We ran TASK on V_O + F near the interface of o-Hf$_{0.5}$Zr$_{0.5}$O$_2$(100) on amorphous SiO$_2$ (located 1.8 Å inside the orthorhombic Hf$_{0.5}$Zr$_{0.5}$O$_2$ layer from interface 1) (remark: one site in one model; the same calculation in HSE06 missed its lab check) and found that its transition level above valence band of orthorhombic Hf0.5Zr0.5O2 (+1/0) is 4.86 eV.
When V_O near the interface of orthorhombic Hf$_{0.5}$Zr$_{0.5}$O$_2$ with its (100) face on amorphous Al$_2$O$_3$ (0.8 Å into the orthorhombic Hf0.5Zr0.5O2 from interface 1, at a site bonded to 1 Al + 1 Hf + 1 Zr) is calculated with HISS (remark: one site in one model; the same calculation in HSE06 missed its lab check), the transition level above valence band of orthorhombic Hf0.5Zr0.5O2 (+2/+1) is 5.18 eV and the transition level above valence band of orthorhombic Hf0.5Zr0.5O2 (+1/0) is 5.34 eV.